DFT results

Calculations on vacancy-mediated Au diffusion in cubic RuTi [Pm-3m] (replacing ruthenium, with a ruthenium-site vacancy as its partner) with RPBE on r2SCAN geometries (remark: not checked against measurements) yield a solute–vacancy binding energy (positive = attractive) of 0.24 eV.
Calculations on Ru migration by the vacancy mechanism in TaB2 [P6/mmm] (on Ta's site, paired with a vacancy of Ta) with r²SCAN (remark: not checked against measurements; the ideal crystal is unstable in this method) yield a solute–vacancy binding energy (positive = attractive) of -0.02 eV.
Calculations on vacancy-mediated Nb diffusion in hexagonal TaSi$_{2}$ [P6$_{2}$22] (replacing tantalum, with a tantalum-site vacancy as its partner) with r²SCAN (remark: not checked against measurements) yield a solute–vacancy binding energy (positive = attractive) of 0.00 eV.
Calculations on Li migration by the vacancy mechanism in PtAl2 [Fm-3m] (on Al's site, paired with a vacancy of Al) with PBEsol on r2SCAN geometries (remark: not checked against measurements) yield a solute–vacancy binding energy (positive = attractive) of -0.01 eV.